Simulation summary

r2SCAN meta-GGA run on beta-BBO finished: strongest infrared line = 1258 cm-1, strongest infrared line's intensity = 1734 km/mol, total infrared intensity = 5316 km/mol, highest polar longitudinal frequency = 1548 cm-1
r²SCAN and HSE06 run on potassium hexafluorotechnetate(IV) (K2TcF6) in No. 164 finished: strongest infrared line = 559 cm-1, strongest infrared line's intensity = 1022 km/mol, total infrared intensity = 1956 km/mol, highest polar longitudinal frequency = 638 cm-1
r²SCAN+rVV10 and r²SCAN run on tin selenohypodiphosphate (Sn2P2Se6) in No. 7 finished: strongest infrared line = 428 cm-1, strongest infrared line's intensity = 272 km/mol, total infrared intensity = 2668 km/mol, highest polar longitudinal frequency = 470 cm-1
r2SCAN meta-GGA run on Ca3Mg2Cu2P4 in P-3m1 finished: strongest infrared line = 210 cm-1, strongest infrared line's intensity = 1628 km/mol, total infrared intensity = 5179 km/mol, highest polar longitudinal frequency = 389 cm-1
r2SCAN meta-GGA run on Er2OS2 in No. 14 finished: strongest infrared line = 445 cm-1, strongest infrared line's intensity = 374 km/mol, total infrared intensity = 3164 km/mol, highest polar longitudinal frequency = 509 cm-1
r²SCAN+rVV10 and r²SCAN run on GaInZnTe2Se2 in No. 1 finished: strongest infrared line = 195 cm-1, strongest infrared line's intensity = 250 km/mol, total infrared intensity = 1201 km/mol, highest polar longitudinal frequency = 248 cm-1
r2SCAN meta-GGA run on In6Ca2BaO12 in No. 174 finished: strongest infrared line = 350 cm-1, strongest infrared line's intensity = 3398 km/mol, total infrared intensity = 14217 km/mol, highest polar longitudinal frequency = 618 cm-1
r²SCAN+rVV10 and r²SCAN run on CaSb2F12 in No. 5 finished: strongest infrared line = 583 cm-1, strongest infrared line's intensity = 517 km/mol, total infrared intensity = 2952 km/mol, highest polar longitudinal frequency = 724 cm-1
r2SCAN meta-GGA run on AlSiP in P3m1 finished: strongest infrared line = 436 cm-1, strongest infrared line's intensity = 461 km/mol, total infrared intensity = 1040 km/mol, highest polar longitudinal frequency = 504 cm-1
r²SCAN+U and HSE06 run on RhTiF6 in P-1 finished: strongest infrared line = 503 cm-1, strongest infrared line's intensity = 1349 km/mol, total infrared intensity = 4410 km/mol, highest polar longitudinal frequency = 737 cm-1
r2SCAN meta-GGA run on Li2PdO2 in Immm finished: strongest infrared line = 497 cm-1, strongest infrared line's intensity = 1152 km/mol, total infrared intensity = 2945 km/mol, highest polar longitudinal frequency = 675 cm-1
r2SCAN meta-GGA run on Mg2Si5N8 in Cc finished: strongest infrared line = 865 cm-1, strongest infrared line's intensity = 2404 km/mol, total infrared intensity = 17324 km/mol, highest polar longitudinal frequency = 1124 cm-1